Simulation summary

- cubic ordered Ga0.875Al0.125As (F-43m), O_As defect, ordered alloy, 16e site, first shell of 1 Al and 3 Ga atoms, mean neighbour distance 2.45 Å: r2SCAN distance from the O atom to its nearest neighbour, Al (charge -1) 1.78 Å, displacement of the O atom from the lattice site (charge -1) 0.83 Å
- cubic ordered In0.25Al0.75As (P-43m), O_i defect, atomically ordered alloy: DD-RSH-CAM distance from the O atom to its nearest neighbour, Al (charge +2) 1.83 Å, distance from the O atom to its nearest neighbour, Al (charge 0) 1.67 Å, distance from the O atom to its nearest neighbour, Al (charge -2) 1.84 Å
- tetragonal ordered AlSb0.5As0.5 (P-4m2), O_As defect, atomically ordered alloy: DD-RSH-CAM distance from the O atom to its nearest neighbour, Al (charge +1) 1.90 Å, displacement of the O atom from the lattice site (charge +1) 0.65 Å, distance from the O atom to its nearest neighbour, Al (charge -1) 1.84 Å, displacement of the O atom from the lattice site (charge -1) 0.91 Å